Ru(0001) (bare) against a-Si3N4 terminated by NH2 at 4.3 per nm² and NH at 4.3 per nm², initial uptake of bis(hexafluoroacetylacetonato)copper with no inhibitor, precursor at 10 Pa
functional: transition-state theory on r2SCAN+rVV10 (no better than guessing on published processes)
remark: this method missed its lab check on sticking probabilities; first steps on ideal surfaces, not a film's selectivity; one patch of a glass that a learned potential made; the slab has a lower form; this approach missed its lab check on selectivity; uptake on Ru(0001) may be too high; uptake on Si3N4 may be too low
log10 of the relative uptake rate on Ru(0001) versus Si3N4 at 150 °C: 0.0
log10 of the relative uptake rate on Ru(0001) versus Si3N4 at 350 °C: 4.9